LDA gives a neutral missing Rh atom in a sheet of niobium rhodium sulfide (Nb₂RhS₆) (pure-element reservoirs, 45-atom supercell) (remark: doubtful: it includes the strain energy of another functional's geometry) a ΔEf of 3.01 eV.

PBEsol predicts that a neutral missing vanadium atom (next to 8 V) in D03-type V₃Al (32-atom simulation cell, V-rich chemical potentials) has a ΔEf of 1.71 eV.